Calculated properties

Calculations on trigonal As2NiO6 (P-31m) with r²SCAN+U yield a mass density of 5.76 g/cc and an energy relative to competing phases of -60 meV atom⁻¹.
In the lab, CaO2 (I4/mmm) shows a density of 3.23 g/cm³. Calculations on tetragonal CaO2 (I4/mmm) with r2SCAN yield a mass density of 3.33 g/cc, an energy relative to competing phases of 80 meV atom⁻¹ and a cohesive energy Ec of 4.67 eV per atom.